Calculated properties

## N_O defect near the interface between amorphous HfO₂ and the amorphous InGaZn₄O₇ beneath it, at a depth of 1.7 Å in amorphous HfO₂ from interface 2, 3-fold coordinated by Hf
hybrid DFT (HSE06) results
remark: one site in one model; a metastable level; includes a wider rearrangement of the stack; not converged with the cell's size; its depth differs with its charge; this method missed its lab check
(+3/+2) charge transition level above the a-InGaZn₄O₇ VBM: 2.09 eV
trap level (+3/+2) below E_C of a-InGaZn₄O₇: 0.39 eV
(+3/+2) charge transition level above the a-HfO₂ VBM: 2.06 eV
trap level (+3/+2) below E_C of a-HfO₂: 3.50 eV
(+2/+1) charge transition level above the a-InGaZn₄O₇ VBM: 1.68 eV
trap level (+2/+1) below E_C of a-InGaZn₄O₇: 0.79 eV